DFT results

When an ordered monolayer of the phosphonic acid C6H7O3P (R-PO(OH)2 → RPO3* + H2, R = phenyl) on clean TiN(100) (4.48 × 10¹⁴ molecules/cm², 2 per cell) is calculated with rev-vdW-DF2 (remark: this kind of calculation missed its lab check; such tilts were far too large), the average angle between the molecular tails and the surface normal is 6 deg. We ran r²SCAN+rVV10 on a slab model of the tetragonal Hf0.5Zr0.5O2 (112) surface (P42/nmc, free-standing, 7 cation layers) (indexing cell: 3.6 × 3.6 × 5.2 Å, cation order: alternating Hf/Zr planes, adsorbates: none) (remark: not checked against measurements; the film left that phase as it relaxed, and what it became depends on the search) and found that its mean surface M–(μ_2-O) bond distance is 2.01 Å, its mean Bader charge of 2-coordinate oxygen at the surface is -1.26 e, its mean surface M–(μ_3-O) bond distance is 2.11 Å and its mean Bader charge of 3-coordinate oxygen at the surface is -1.31 e. When gaseous SiH2(nPr) (name: dihydrido(propyl)silicon) is calculated with binary-encounter-Bethe (BEB) theory on Hartree-Fock orbitals with an ωB97M-V threshold (remark: not checked against measurements), the k_iz (Maxwellian, T_e = 2 eV) is 4.8e-16 m³/s, the k_iz (Maxwellian, T_e = 3 eV) is 3.1e-15 m³/s, the k_iz (Maxwellian, T_e = 5 eV) is 1.8e-14 m³/s and the k_iz (Maxwellian, T_e = 10 eV) is 8.9e-14 m³/s. When transition state 2 of the Si(CH3)(OH)2-NHSiH3 + OH⁻ reaction in aqueous solution (Si–N scission, cluster model of SiCN) (3 further explicit waters, etchant at 1 mol/L, associative path; at this point: Si-N breaks and H transfer) is calculated with B3LYP-D4/C-PCM, the Si-N bond distance (bond to the leaving group) is 1.980 Å and the magnitude of the imaginary frequency ν‡ is 1087 1/cm. We ran HSE06-D3(BJ)//r²SCAN+rVV10 with a CCSD(T) cluster correction on the reaction GeH3* + H* → GeH2* + H2(g) (elimination from an adsorbed fragment; the group's H leaves with the other site's H) at the two atoms of one dimer (Ge-GeH3 and Ge-H) on H-terminated Si(001)-(2×1) except at the reaction site (2.36 nm² slab cell) (remark: not checked against measurements; the path's product lies well above the lowest) and found that its surface reaction energy excluding product desorption is 2.24 eV. We ran r²SCAN+rVV10 on the reaction [C4H7O]* + Mo(NtBu)2(NMe2)2 → NMe2* + [C4H7O]Mo(NtBu)2(NMe2)* (Mo(NtBu)2(NMe2)2 = bis(tert-butylimido)bis(dimethylamido)molybdenum) at a full inhibitor layer of butanal (bound by butanal → C4H7O* + ½ H2; 4.0 per nm²) on W(110) (clean surface) (lateral cell area: 1.48 nm²) and found that its Mo–O distance of the forming or breaking bond in the activated complex is 2.12 Å, its Mo–N distance of the forming or breaking bond in the activated complex is 2.55 Å, its N–W distance of the forming or breaking bond in the activated complex is 2.18 Å and its O–W distance of the forming or breaking bond in the activated complex is 2.57 Å. When the reaction PH3(g) → PH2* + H* (dissociative adsorption; PH2 goes to the Ga atom and H to the Ge atom) at the two atoms of one dimer (bare Ge and bare Ga) on clean (001) surface of germanium with 2×1 periodicity (2.56 nm² slab cell) is calculated with HSE06-D3(BJ)//r²SCAN+rVV10 (remark: not checked against measurements), the E(product) − E(separated reactants) is -1.13 eV. When the product complex (PC) for the ligand exchange AlCl3(g) + AlH3(g) → AlHCl2(g) + AlH2Cl(g) (spin-zero state) is calculated with ωB97X-D3(BJ), the entropy difference ΔS vs. free reactants (298 K, 1 bar) is -140.7 J/(mol K), the internuclear distance R(Cl–Al) of the additional bond between the two reactant fragments is 2.30 Å, the Mayer bond order (MBO) of the additional Cl–Al bond linking the reactants is 0.64 and the Σq_Hirshfeld (atoms of reactant 1) is 0.07 e. When O at an interstitial site in alpha-gallium nitride (-2 charge state, 1 × 10²⁰ defects per cm³, at 300 K within the relaxation time approximation, excluding scattering by free carriers) is calculated with r²SCAN + T-matrix and Boltzmann transport (remark: this method missed its lab check on dopants that give free carriers; the defect's scattering is probably a little low), the phonon frequency at 50% cumulative lattice thermal conductivity is 2.0 THz and the phonon MFP Λ at κ_cum/κ_L = 50% is 770 nm. When an O atom (bonded to 2 In and 2 Zn; 2.83 Å from the defect) at an O vacancy holding one H (charge -1; as H on metal; the missing O was bonded to 3 In and 1 Zn; nearest metals Zn at 1.8 Å, In at 1.8 Å, In at 2.2 Å, Zn at 2.9 Å and In at 3.2 Å) in non-crystalline In-Zn oxide of metal composition In:Zn = 2:1 is calculated with LAK on r²SCAN geometries (remark: such values missed their lab check; a learned potential made the glass; it may ionize in a larger cell; metals trap two of the electrons, and in HSE06 such forms are almost never as stable as charge +1), the ¹⁷O quadrupolar coupling constant C_Q is -3.08 MHz. When wurtzite-type GaN with zinc substituted on 16.7% and titanium on 16.7% of the cation sites (no applied stress, one SQS realization with cell contents Ga32Zn8Ti8N48) is calculated with r²SCAN+rVV10, the effective coordination number of gallium is 3.9, the mean bond length around Ga is 1.944 Å, the effective coordination number of zinc is 3.9, the mean bond length around Zn is 2.022 Å, the effective coordination number of titanium is 3.9 and the mean bond length around Ti is 1.925 Å. When an O atom (neighbours Zn at 1.95 Å (which has 4 O), Zn at 2.04 Å (5 O), Zn at 2.05 Å (4 O), Zn at 2.11 Å (4 O); 1.92 Å from the defect) at an O vacancy (charge +2; the missing O was bonded to 4 Zn; nearest metals Zn at 1.9 Å, Zn at 2.0 Å, Zn at 2.1 Å, Zn at 2.5 Å and Zn at 2.9 Å) in amorphous In-Zn oxide (In:Zn = 1:5) is calculated with r²SCAN ΔSCF (remark: not checked against measurements; a learned potential made the glass; without the cell's charged background, about 0.2 eV higher per unit of positive charge), the core-electron binding energy shift ΔCEBE of O 1s from the O mean in the defect-free film is 0.69 eV. When the band of the scissor of SiH2 bonded to two Si (one mode per cell) at the reacting site after the step Si2H6(g) → Si2H5* + H* (at the two atoms of one dimer (bare Si and bare Si)) on Si(001)-(2×1) surface terminated with hydrogen except at the reaction site (lateral cell size 2.4 nm²) is calculated with rev-vdW-DF2 (remark: the product may have lower forms), the harmonic frequency is 884 1/cm. We ran r2SCAN meta-GGA on PtCu3 (Pm-3m) and found that its cell parameter a is 3.6837 Å. In the lab, it shows a = 3.682 Å (ordered Cu3Au type). We ran r²SCAN with semicore states on an O atom (bonded to 3 In at 2.15 to 2.21 Å) in amorphous multicomponent oxide with In, Ga and Zn cations in a mole ratio of 5:1:6 (quenched, defect-free, sample ID 4) (remark: such values missed their lab check; a learned potential made the glass) and found that its ¹⁷O quadrupolar coupling constant C_Q is 2.75 MHz. We ran r²SCAN+rVV10 on the reaction F* + H* → HF (ligand's removal by adsorbed hydrogen; following HF → F* + H*) on clean molybdenum (110) surface (1.12 nm² slab cell) and found that its zero-point correction to the activation barrier is -0.08 eV and its zero-point vibrational energy (ZPVE) correction to the reaction energy for forming the separated products is 0.03 eV. We ran r²SCAN on r²SCAN+rVV10 geometries on reacted tricarbonyl(2,3-dimethylbutadiene)ruthenium (split into C8H10O2Ru (on Al and Ru) and CO (on Ru)) on bare RuAl(110) (coverage 1.00 per nm²) (remark: other products may be lower) and found that its post-adsorption work function φ is 4.42 eV. We ran r2SCAN meta-GGA on hafnium oxide (HfO2) (P21/c, #14) (monoclinic baddeleyite, a < b < c, β = 100°, under uniaxial compressive stress along [001]) (remark: the structure may change to another form before the highest stress; past the first instability in r2SCAN) and found that its stored elastic energy at 26% strain in compression is 629.1 meV per atom, its stored elastic energy at 27% strain in compression is 702.5 meV per atom, its stored elastic energy at 28% strain in compression is 776.1 meV per atom and its stored elastic energy at 30% strain in compression is 934.5 meV per atom. We ran LAK on r²SCAN geometries on an O atom (bonded to 1 In, 1 Ga and 1 Zn; 2.74 Å from the defect) at an O vacancy holding one H (charge -1; as H on metal; the missing O was bonded to 2 In and 1 Ga; nearest metals In at 1.8 Å, Ga at 2.1 Å, In at 2.4 Å, In at 3.5 Å and Ga at 3.5 Å) in melt-quenched amorphous InGaZnO4 (quench rate 270 K/ps) (remark: such values missed their lab check; a learned potential made the glass; it may ionize in a larger cell; metals trap two of the electrons, and in HSE06 such forms are almost never as stable as charge +1) and found that its ¹⁷O quadrupolar coupling constant C_Q is 5.00 MHz. We ran r2SCAN meta-GGA on an O atom (bonded to 1 In and 2 Ga; 2.59 Å from the defect) at an O vacancy holding one H (charge +1; as H on metal; the missing O was bonded to 3 Ga; nearest metals Ga at 1.8 Å, Ga at 2.3 Å, Ga at 2.8 Å, Ga at 3.0 Å and Ga at 3.1 Å) in amorphous multicomponent oxide with In, Ga and Zn cations in a mole ratio of 1:4:1 (remark: not checked against measurements; a learned potential made the glass; without the cell's charged background, about 0.2 eV higher per unit of positive charge; with the core hole its sign may differ) and found that its initial-state O 1s core-level binding energy shift relative to the O average in the defect-free film is -0.20 eV and its change in the atom's initial-state O 1s binding energy on introducing the defect is -0.01 eV. When Si substituting for Ti at the metastable form of the coincidence interface of C54 TiSi2(001) with N-terminated TiN(111) (substituting for Ti 1.1 Å from the interface plane, one antisite atom per 1.38 nm², matched at 7:19 surface cells, rotated by 4.2°, TiN strained by -3.1% and -3.6%, with a the shortest axis and c the longest) is calculated with r2SCAN meta-GGA (remark: not checked against measurements; an idealized interface, with no sites tried inside the TiN; the clean interface may be only metastable), the E_seg relative to a substitutional site in bulk TiSi2 (negative if bound) is -2.24 eV. We ran HSE06 (relaxed in HSE06) on N_O in amorphous In-Ga-Zn-O (In:Ga:Zn = 2:1:1) (at an O site with original bond lengths of 1.83 and 1.84 Å (Ga–O) and 2.03 Å (Zn–O)) (remark: a learned potential made the glass; not checked against measurements, and a related check on crystals missed; one site in one model) and found that its effective U parameter (correlation energy) is -0.24 eV. We ran ωB97M(2)//PBE0-D3(BJ) on the gas-phase reaction Hf(NEt2)4 → HfH(NEt2)3 + EtN=CHMe (remark: not checked against measurements) and found that its reaction enthalpy change, ΔH_rxn (298 K) is 165.5 kJ mol⁻¹. When a surface O atom (bonded to Si, and to Si of the adsorbate; 0.4 Å below the adsorbate-free surface's top heavy atom) beside the adsorbed product of the step O-Si(SiCl3)Cl2* + H2O → O-Si(SiCl3)Cl(OH)* + HCl (earlier: Si2Cl6 binds at O-H and loses Cl as HCl; SiCl3 = trichlorosilyl) on amorphous SiO2 with 4.1 OH per nm² (coverage 0.69 per nm²) is calculated with r²SCAN on r²SCAN+rVV10 geometries (remark: one small patch, and a learned potential made the glass; the surface is metastable, as it has a lower form; the product may have lower forms), the net Bader charge of the oxygen atom in the ground state is -1.62 e and the Bader charge of O with the core hole (hole charge included) is -0.91 e. We ran LAK + Boltzmann transport with a constant mean free path on Ta2V3Si (P63/mmc, #194) (r2SCAN-relaxed structure) (remark: the same calculation in r2SCAN missed its lab check) and found that its weak-field ordinary Hall coefficient at 295 K with the magnetic field along the a axis is 3.70 ×10⁻¹⁰ m³/C, its ordinary Hall resistivity per unit field ρ_H/B at 295 K for weak B along c (negative for electron-like conduction) is -3.44 ×10⁻¹⁰ m³/C and its orientation-averaged normal Hall coefficient at 295 K (low field, negative for n-type conduction) is 1.32 ×10⁻¹⁰ m³/C. We ran r²SCAN with semicore states on an In atom (bonded to 5 O at 2.02 to 2.16 Å) in In2O3 in the amorphous phase (quenched, defect-free, sample ID 3) (remark: such values missed their lab check, which had only other elements; a learned potential made the glass) and found that its C_Q (e²qQ/h) of ¹¹⁵In is 92 MHz. We ran HSE06 on r²SCAN+rVV10 geometries on antipolar orthorhombic (Pbca) ZrO2 with Bi on 12.5% of the cation sites and compensating vacancies on 3.12% of the O sites (stress-free, one quasi-random Zr28Bi4O62 cell) (remark: not checked against measurements) and found that its highest occupied level relative to that of the polar Pca2_1 phase, aligned at the anions is 0.05 eV and its ΔE_CBM vs polar Pca21 phase (anion alignment) is 0.09 eV. When Pd2Si (P-62m) (0.2 at.% excess Pd) is calculated with r²SCAN + dilute-defect thermodynamics (remark: this method missed its lab check on diffusion in compounds; a lower path may exist; may not be converged with the cell's size; the crystal distorts easily, so it may depend on the cell), the effective activation energy for diffusion in the basal plane via the Pd antisite-vacancy pair at 300 °C (formation + migration) is 2.19 eV. We ran r²SCAN on r²SCAN+rVV10 geometries on a C atom (bonded to 3 H and In; one of 2 alike) of gaseous (3-dimethylaminopropyl)dimethylindium (InMe2(dmp)) (isolated, in vacuum) and found that its net Bader charge of the carbon atom in the ground state is -0.42 e and its Bader charge of C with the core hole (hole charge included) is -1.17 e. When the aqueous cleavage of the Si-H bond of Si(OSiH3)3-H (a cluster model of silicon's native oxide) by F⁻ (3 additional explicit H₂O, etchant at 1 mol L⁻¹, associative reaction path) is calculated with r²SCAN-D4/SMD//B3LYP-D4 (remark: this method missed its lab check; the change with temperature is unreliable), the log10 of the per-bond transition state theory rate in s⁻¹ at 80 °C in 1 M etchant is 1.7. When the reaction CH3CHC(O)CCHCHC* → CH3CC(O)CCHCHC* + H* on Ir(111) is calculated with harmonic transition-state theory on RPBE//rev-vdW-DF2, the log10 k_f(200 °C) in s⁻¹ is 10.2, the log10 k_f(300 °C) in s⁻¹ is 10.8, the log10 k_f(400 °C) in s⁻¹ is 11.2 and the log10 k_b (s⁻¹ per site, unit coverages) at 300 °C is 8.9. We ran harmonic transition-state theory on RPBE//rev-vdW-DF2 on the reaction MoH2Cp2* + H* → MoHCp2* + H2* on Si-terminated hexagonal MoSi2(10-11) and found that its log10(k_f/s⁻¹) at 200 °C, per site at unit coverages is 3.3, its log10(k_f/s⁻¹) at 300 °C, per site at unit coverages is 4.9 and its log10(k_f/s⁻¹) at 400 °C, per site at unit coverages is 6.1.